r²SCAN gives rhombohedral CdGa<sub>4</sub>P<sub>4</sub>Se in R3m, no. 160 a calculated band gap of 1.68 eV.
r²SCAN predicts that rhombohedral BAl<sub>6</sub>N<sub>6</sub>As in R3m, no. 160 has a density of 3.406 g/cm³, a mean distance to the nearest neighbour of 1.854 Å, a lattice constant a of 3.000 Å, a lattice constant c of 62.25 Å and a mean distance from the N site to its first shell of neighbours of 1.841 Å.
r2SCAN+D3(BJ)-ATM predicts that tetragonal WPd<sub>3</sub> in I4/mmm, no. 139 (under 5 GPa pressure) has a density of states within about 0.2 eV of the Fermi level of 0.598 states/eV per atom and a mean Fermi velocity of 4.279 10⁵ m/s.
PET-OMat-S (machine-learned potential) predicts that tetragonal AgInSn<sub>2</sub> in P4/mmm, no. 123 (+2.25% shear deformation between [100] and [001]) has a lowest optical phonon at the zone centre (negative if imaginary) of 41.35 cm⁻¹.
r²SCAN predicts that orthorhombic WTi<sub>3</sub>CN in Amm2, no. 38 has a volume of 12.5 Å³/atom.
SOGGA11 gives hexagonal CsIrSe<sub>2</sub> in P6<sub>3</sub>/mmc, no. 194 an energy of formation of -0.31 eV/atom.
r²SCAN gives orthorhombic HfRhNiCu in Pmmm, no. 47 ((001) plane strained biaxially by -0.8%) a longest distance from Cu to its first shell of neighbours of 2.772 Å and a strain normal to the (001) plane of 0.822 %.
r2SCAN-L predicts that tetragonal ZrTiMo<sub>2</sub>Si<sub>2</sub> in P4mm, no. 99 has a density of states within about 0.2 eV of the Fermi level of 0.646 states/eV per atom.
r2SCAN+D4 gives orthorhombic ordered Ga<sub>0.2</sub>Al<sub>0.8</sub>Sb in Imm2, no. 44 a calculated band gap of 1.30 eV. Measurements on Ga0.2Al0.8Sb (alloy, F-43m) find a band gap of 1.49 eV (300 K, cast ingot, p-type 8.6e17 to 2.8e18 cm-3, optical).
r²SCAN gives trigonal LaLuO<sub>3</sub> in P3m1, no. 156 (under 6 GPa pressure) a calculated smallest direct gap of 4.911 eV. In experiments on LaLuO3 (perovskite, Pnma) at ambient pressure, the optical gap is 5.6 eV.
HSE06+D3(BJ) gives monoclinic Ga<sub>2</sub>AlTe<sub>3</sub> in C2/m, no. 12 (under uniaxial strain of +1.2% in the [010] direction) a calculated smallest direct gap of 1.858 eV.
rMS-RPBEl gives Mo4W5 in P-3m1 a calculated band gap of 0.00 eV.